Calculations on the reaction CHCHCCH* → C2H2* + CHC* on Al-terminated NiAl(100) with rev-vdW-DF2 yield a C–C distance at the transition state (breaking bond) of 2.07 Å, a magnitude of the imaginary frequency at the transition state in the rigid-slab approximation of 386 cm^-1, a q_Bader(ads) at the TS of -3.90 e and a ZPE(TS) − ZPE(reactant state) of -0.08 eV.